DFT results

r2SCAN run on Cu2IrCa3 [Pnma] finished: Vzz at the Ir nucleus = 11.4 ×10²¹ V/m², asymmetry parameter of the electric field gradient at Ir = 0.26, size of the Ir NMR quadrupolar coupling CQ = 225 MHz, highest-frequency Ir NQR line = 114 MHz
r2SCAN run on IrP3O9 [Cc] finished: Vzz at the Ir nucleus = 2.31 ×10²¹ V/m², asymmetry parameter of the electric field gradient at Ir = 0.34, size of the Ir NMR quadrupolar coupling CQ = 45.5 MHz, highest-frequency Ir NQR line = 23.2 MHz
r2SCAN run on PtRh2La2Si3 [Amm2] finished: Vzz at the Pt nucleus = 52.0 ×10²¹ V/m², asymmetry parameter of the electric field gradient at Pt = 0.04
r2SCAN run on Sr3MgIrO6 [R-3c] finished: Vzz at the Ir nucleus = -26.4 ×10²¹ V/m², asymmetry parameter of the electric field gradient at Ir = 0.28, size of the Ir NMR quadrupolar coupling CQ = 520 MHz, highest-frequency Ir NQR line = 263 MHz
r2SCAN run on AuMgY4 [F-43m] finished: Vzz at the Au nucleus = 47.2 ×10²¹ V/m², asymmetry parameter of the electric field gradient at Au = 0.00
r2SCAN run on MgPt6Zn8 [R-3] finished: Vzz at the Pt nucleus = -4.97 ×10²¹ V/m², asymmetry parameter of the electric field gradient at Pt = 0.93
r2SCAN run on In2AuCa6 [P4_2/mnm] finished: Vzz at the Au nucleus = -7.92 ×10²¹ V/m², asymmetry parameter of the electric field gradient at Au = 0.26, size of the Au NMR quadrupolar coupling CQ = 105 MHz, highest-frequency Au NQR line = 53.0 MHz
r2SCAN run on IrMg2 [I4/mcm] finished: Vzz at the Ir nucleus = -46.7 ×10²¹ V/m², asymmetry parameter of the electric field gradient at Ir = 0.00